DFT results

According to DFT-r2SCAN, Ta at the fcc Cu Σ13(510)[001] STGB (1.02 solute atoms per nm²) (remark: this method missed its lab check) has an energy change on moving the solute from its most stable bulk Cu site to the most stable segregation site (negative if bound) of -1.10 eV. According to rev-vdW-DF2, Co diffusion along the coincidence interface of Cu(111) with two sheets of 2H-MoS2 (matched at 19:12 surface cells, rotated by 6.6°, MoS2 strained by -0.2% and -0.2%) (remark: the same calculation in r2SCAN missed its lab check; an idealized interface) has an E_segr vs the solute in its ground-state site in bulk Cu (<0 = bound) of -0.15 eV. According to DFT-PBEsol, H diffusion along the coincidence interface of Cu(111) with β-Si3N4(0001) (matched at 9:1 surface cells, rotated by 0°, Si3N4 strained by -0.3% and -0.3%) (remark: the same calculation in r2SCAN missed its lab check; an idealized interface) has an E_segr vs the solute in its ground-state site in bulk Cu (<0 = bound) of -0.38 eV. At the DFT-r2SCAN level, palladium diffusion along the CSL heterointerface of Cu(111) and Ru(0001) (matched at 13:12 surface cells, rotated by 16.1°, Ru strained by -2.7% and -2.7%) (remark: this method missed its lab check; an idealized interface) shows an E_segr vs the solute in its ground-state site in bulk Cu (<0 = bound) of 0.02 eV. According to DFT-r2SCAN, Mg diffusion along the coincidence interface of Cu(111) with N-terminated wurtzite AlN(000-1) (matched at 13:9 surface cells, rotated by 13.9°, AlN strained by -2.2% and -2.2%) (remark: this method missed its lab check; an idealized interface; the cell's two interfaces act on each other across the thin layer) has an E_segr vs the solute in its ground-state site in bulk Cu (<0 = bound) of -1.91 eV. At the DFT-PBEsol level, In hopping along the coincidence-site interface of Cu(111) with Si-terminated cubic 3C-SiC(111) (matched at 13:9 surface cells, rotated by 13.9°, SiC strained by -1.4% and -1.4%) (remark: the same calculation in r2SCAN missed its lab check; an idealized interface) shows an E_segr vs the solute in its ground-state site in bulk Cu (<0 = bound) of -0.05 eV.